DFT results

* Sn-for-Si substitution at the (112)[1-10] symmetric tilt grain boundary in MoSi2 with the C11b structure, one solute atom per 0.82 nm²: RPBE (remark: not checked against measurements; the solute relaxes over 1 Å off that site) ΔE_seg for the lowest-energy segregation site, bulk MoSi2 substitutional reference (negative = attractive) -0.87 eV